Q: What does MS-B86bl give for a neutral indium antisite on the barium site (In$_\text{Ba}$) in BaIn$_{2}$Sb (P4mm, No. 99) (32-site supercell)?
A: The density of states N(E) averaged over approximately E$_{F}$ ± 0.4 eV is 0.259 states/eV per atom.

Q: What does DFT-r2SCAN give for a neutral Mo vacancy (next to 6 Mo and 2 Ti) in TiMo3 (Cmmm) (36-atom cell)?
A: The density of states N(E) averaged over approximately E$_{F}$ ± 0.4 eV is 0.888 states/eV per atom.

Q: What does DFT-HSE06 give for vanadium on the titanium site in TiNi$_{4}$Cu$_{3}$ (Fmmm, No. 69) (1 out of 4)?
A: The density of states N(E) averaged over approximately E$_{F}$ ± 0.4 eV is 0.392 states/eV per atom.

Task: estimate the DFT-HSE06 result for a neutral missing niobium atom (v$_\text{Nb}$) (site 1 of 5) in TaNb$_{12}$Sb$_{3}$ (Pmmm, No. 47) (32-site supercell).
Answer: density of states N(E) averaged over approximately E$_{F}$ ± 0.4 eV 0.647 states/eV per atom

Q: What does SOGGA give for TaPd$_{6}$Zn (P4/mmm, No. 123)?
A: The density of states N(E) averaged over approximately E$_{F}$ ± 0.4 eV is 0.494 states/eV per atom.

Q: What does DFT-r2SCAN give for molybdenum on the ruthenium site (Mo$_\text{Ru}$) (site 4 of 5) in Ru$_{5}$Co$_{3}$ (P3m1, No. 156) (x_Mo = 5%)?
A: The density of states N(E) averaged over approximately E$_{F}$ ± 0.4 eV is 0.944 states/eV per atom, the DOS spin polarization near E$_{F}$ is -12.24 %, the total spin magnetic moment of the cell is 20.71 μB and the maximum local spin moment is 1.946 μB.

Task: estimate the DFT-PBEsol result for a neutral magnesium antisite on the gallium site (Mg$_\text{Ga}$) in Mg$_{2}$Co$_{3}$Ga (R$\bar{3}$m, No. 166) (24-site supercell).
Answer: density of states N(E) averaged over approximately E$_{F}$ ± 0.4 eV 0.868 states/eV per atom, DOS spin polarization near E$_{F}$ -54.17 %, total spin magnetic moment of the cell 14.16 μB and maximum local spin moment 1.284 μB

Q: What does DFT-HSE06 give for a neutral silver antisite on the gold site (Ag$_\text{Au}$) (site 2 of 2) in Mg$_{2}$Sc$_{2}$Au$_{2}$AgZn (P$\bar{4}$m2, No. 115) (32-site supercell)?
A: The density of states N(E) averaged over approximately E$_{F}$ ± 0.4 eV is 0.437 states/eV per atom.